ωB97M-V//ωB97X-D3(BJ) predicts that an intermediate in the formation of PtBrF5 and HF from PtF6 and HBr by vapor-phase protonolysis (triplet, whose only reacting bonds are the old Pt-F and the new H-F) (remark: not checked against measurements; strong spin-orbit coupling is left out) has an enthalpy at 298 K relative to the separated reactants of -170.7 kJ/mol.
r2SCAN-D4//ωB97X-D3(BJ) gives the reactant complex of the gas-phase protolysis Ir(acac)(cod) + HCOOH → Ir(HCOO)(cod) + Hacac (singlet; Hacac: acetylacetone (enol), acac: acetylacetonate, cod: 1,5-cyclooctadiene) (remark: not checked against measurements) an enthalpy at 298 K relative to the separated reactants of -37.4 kJ/mol.
PW6B95-D3(BJ)//ωB97X-D3(BJ) gives the reactant complex of the gas-phase reaction Mo(MeCp)(CO)(NO) + SiH3NHSiH3 → MoH(N(SiH3)2)(MeCp)(CO)(NO) (singlet; second reactant: a molecular model of an imide bridge; surface modeled: silicon nitride) (remark: not checked against measurements) an enthalpy at 298 K relative to the separated reactants of -158.7 kJ/mol.
PBE0-D3(BJ)//ωB97X-D3(BJ) gives the InClF2···SiF(CH3)3 product complex formed by gas-phase ligand exchange between InF3 and SiCl(CH3)3 (in the singlet electronic state) (remark: not checked against measurements) an enthalpy at 298 K relative to the separated reactants of -171.0 kJ/mol.